tetragonal BeHgGeSe4 (I-4), neutral Ge on the Be site, calculated in a cell of 35 atoms by DFT-r2SCAN => mean outward relaxation of the nearest neighbours around the defect 0.377 Å, maximum host-atom displacement 0.657 Å